crystal & case & theory & remark & work function of the bare surface [eV] \\
\hline
unfunctionalized RuO$_2$(110) & ordered monolayer of the sulfonic acid C8H18O3S (R-SO3H → RSO3* + H*, R = octyl, H* on a surface anion), areal density 5.1 nm⁻², 2-molecule supercell & rev-vdW-DF2 & not checked against measurements; r2SCAN+rVV10's magnetism here may be an artefact & 5.70 \\
Ir(111) (clean surface) & ordered monolayer of the phosphonic acid C11H25O3P (R-PO(OH)2 → RPO3H* + ½ H2, R = undecyl), areal density 4.49 nm⁻², 2-molecule supercell & rev-vdW-DF2 & not checked against measurements & 5.78 \\
Cu(110) (clean surface) & ordered monolayer of the carboxylic acid C19H38O2 (R-COOH → RCOO* + ½ H2, R = octadecyl), areal density 3.72 nm⁻², 1-molecule supercell & optB88-vdW on rev-vdW-DF2 geometries & not checked against measurements; noisy by about 0.05 eV & 4.76 \\
Ta(110) (clean surface) & ordered monolayer of the alcohol C10H5F17O (R-OH → RO* + ½ H2, R = 1H,1H,2H,2H-perfluorodecyl), areal density 3.26 nm⁻², 1-molecule supercell & optB88-vdW on rev-vdW-DF2 geometries & not checked against measurements; noisy by about 0.05 eV & 4.98 \\